DFT results

ωB97M-V//ωB97X-D3(BJ) predicts that gaseous Mo(cyclo[NSiH2NHSiH2])Cl4 has a ground-state spin multiplicity (2S+1) of 2.